Simulation summary

r2SCAN+U run on nickel metavanadate (NiV2O6) (space group P4_2/mnm) finished: density-of-states mass of conduction electrons = 2.1 m_0, electron effective density of states (Nc) at 300 K = 7.7e+19 cm^-3, spacing of the two lowest conduction bands in the spin channel of the CBM = 0.06 eV, effective mass of holes = 2.7 m_0, density of states effective mass of holes = 4.4 m_0, 300 K effective density of valence-band states N_V = 2.3e+20 cm^-3
DFT (r2SCAN) run on BaCr4S7 (space group P2_1/c) finished: density-of-states mass of conduction electrons = 3.1 m_0, electron effective density of states (Nc) at 300 K = 1.4e+20 cm^-3, spacing of the two lowest conduction bands in the spin channel of the CBM = 0.00 eV, effective mass of holes = 2.6 m_0, density of states effective mass of holes = 2.9 m_0, 300 K effective density of valence-band states N_V = 1.2e+20 cm^-3
r2SCAN+U run on Ni3MoO4(TeO3)2 (space group P2_12_12_1) finished: density-of-states mass of conduction electrons = 8.8 m_0, electron effective density of states (Nc) at 300 K = 6.6e+20 cm^-3, spacing of the two lowest conduction bands in the spin channel of the CBM = 0.00 eV, effective mass of holes = 31 m_0, density of states effective mass of holes = 13 m_0, 300 K effective density of valence-band states N_V = 1.2e+21 cm^-3
r2SCAN+U run on LiBaNiF6 (space group Cc) finished: density-of-states mass of conduction electrons = 15 m_0, electron effective density of states (Nc) at 300 K = 1.5e+21 cm^-3, spacing of the two lowest conduction bands in the spin channel of the CBM = 0.00 eV, energy separation to the opposite-spin conduction band minimum = 1.51 eV, effective mass of holes = 13 m_0, density of states effective mass of holes = 8.0 m_0
DFT (r2SCAN) run on CuBeAsO4 (space group I-4) finished: density-of-states mass of conduction electrons = 0.44 m_0, electron effective density of states (Nc) at 300 K = 7.4e+18 cm^-3, energy difference between the first and second conduction bands = 3.42 eV, effective mass of holes = 7.8 m_0, density of states effective mass of holes = 17 m_0, 300 K effective density of valence-band states N_V = 1.7e+21 cm^-3
DFT (r2SCAN) run on LaCuZr2N4 (space group Cmcm) finished: density-of-states mass of conduction electrons = 2.5 m_0, electron effective density of states (Nc) at 300 K = 9.7e+19 cm^-3, energy difference between the first and second conduction bands = 0.00 eV, effective mass of holes = 0.84 m_0, density of states effective mass of holes = 1.1 m_0, 300 K effective density of valence-band states N_V = 3e+19 cm^-3
DFT (r2SCAN) run on barium tellurate (BaTeO4) (space group I4_1/a) finished: density-of-states mass of conduction electrons = 0.54 m_0, electron effective density of states (Nc) at 300 K = 9.9e+18 cm^-3, energy difference between the first and second conduction bands = 1.42 eV, effective mass of holes = 11 m_0, density of states effective mass of holes = 24 m_0, 300 K effective density of valence-band states N_V = 3e+21 cm^-3
r2SCAN+U run on CaMg30CoO32 (space group P4/mmm) finished: density-of-states mass of conduction electrons = 9.4 m_0, electron effective density of states (Nc) at 300 K = 7.3e+20 cm^-3, spacing of the two lowest conduction bands in the spin channel of the CBM = 1.00 eV, energy separation to the opposite-spin conduction band minimum = 1.03 eV, effective mass of holes = 2.1 m_0, density of states effective mass of holes = 3.5 m_0
DFT (r2SCAN) run on K4Hf5O12 (space group P-3m1) finished: density-of-states mass of conduction electrons = 1.1 m_0, electron effective density of states (Nc) at 300 K = 3e+19 cm^-3, energy difference between the first and second conduction bands = 0.87 eV, effective mass of holes = 2.3 m_0, density of states effective mass of holes = 2.9 m_0, 300 K effective density of valence-band states N_V = 1.2e+20 cm^-3
DFT (r2SCAN) run on NdP5 (space group P21/m) finished: density-of-states mass of conduction electrons = 0.60 m_0, electron effective density of states (Nc) at 300 K = 1.2e+19 cm^-3, energy difference between the first and second conduction bands = 0.71 eV, effective mass of holes = 0.71 m_0, density of states effective mass of holes = 0.82 m_0, 300 K effective density of valence-band states N_V = 1.9e+19 cm^-3
DFT (r2SCAN) run on Ca4OCl6 (space group P6_3mc) finished: density-of-states mass of conduction electrons = 5.0 m_0, electron effective density of states (Nc) at 300 K = 2.8e+20 cm^-3, energy difference between the first and second conduction bands = 0.00 eV, effective mass of holes = 8.4 m_0, density of states effective mass of holes = 10 m_0, 300 K effective density of valence-band states N_V = 8e+20 cm^-3
DFT (r2SCAN) run on Li2ZnHfO4 (space group I-4m2) finished: density-of-states mass of conduction electrons = 1.6 m_0, electron effective density of states (Nc) at 300 K = 5.2e+19 cm^-3, energy difference between the first and second conduction bands = 0.28 eV, effective mass of holes = 0.96 m_0, density of states effective mass of holes = 3.1 m_0, 300 K effective density of valence-band states N_V = 1.4e+20 cm^-3